Formula & Space group & System & Functional & Result \\
\hline
EuI2 & Pbca & - & PBEsol & magnetic moment 2.33 μB/atom \\
Mg$_2$InGa intermetallic & P4/mmm & neutral gallium vacancy, calculated in a cell of 32 atoms & revTPSS & density of states N(E) averaged over approximately E$_F$ ± 0.4 eV 0.401 states/eV per atom \\